Computed values

PBE gives BiFeO2S [P4mm, no. 99] (remark: not the ground state) a volume of 16.9 Å³/atom. SevenNet-l3i5 (machine-learned potential) gives PdCoNi6 [P4/mmm, no. 123] (remark: without LO-TO splitting) a highest zone-center phonon frequency of 284 cm-1. PBEsol predicts that Mo2NbN3 [P-3m1, no. 164] has a formation energy of -0.56 eV/atom. PBE gives YScAlN3 [C2/m] (+2.4% uniaxial strain along [001]) a longest distance from Y to its first shell of neighbours of 2.415 Å and a mean transverse strain of -0.760 %. PBE predicts that Cs2NiF6 [Fm-3m] has a shear modulus (Hill average) of 6.66 GPa, a Young's modulus (Hill average) of 17.56 GPa, an elastic constant C11 of 25.14 GPa, an elastic constant C12 of 11.63 GPa and an elastic constant C44 of 6.60 GPa. r2SCAN+D3(BJ) gives 2H-lead iodide a theoretical band gap of 2.63 eV. In the lab, it shows a band gap of 2.32 eV (298 K, direct). PBE+D3(BJ) gives NbReSe4 [P-6m2, no. 187] a formation energy of -0.51 eV/atom. r²SCAN gives PdRuCo8 [P2/m, no. 10] (-1% biaxial strain in the (010) plane) a density of states within about 0.2 eV of the Fermi level of 0.805 states/eV per atom, a spin polarisation near the Fermi level of -54.30 % and a largest spin moment on one atom of 2.021 μB. LDA gives ScIn3O6 [R3, no. 146] (+2% uniaxial strain along [11-20], other dimensions held) (remark: doubtful) a hole mass (harmonic mean over directions) of 1.924 m_e and an energy relative to the unstrained cell of 4.198 meV/atom. PBE gives La2Ni2ZnB2 [C2/c, no. 15] a formation energy of -0.20 eV/atom. AM05 predicts that InCoO3 [P4mm, no. 99] (at 6 GPa) (remark: doubtful) has a density of states within about 0.2 eV of the Fermi level of 0.389 states/eV per atom. r²SCAN gives ordered Ta0.5Nb0.5C [P4/mmm, no. 123] a bulk modulus of 326 GPa.